Simulation summary

adsorbed SiHN(CH3)2 on the silicon-terminated (210) surface of HfSi (indexed with b < c < a) was studied in optB88-vdW//rev-vdW-DF2 (remark: the same calculation in rev-vdW-DF2 missed its lab check), where its energy of formation from CH4(g), NH3(g), SiH4(g) and H2(g) equals 0.11 eV.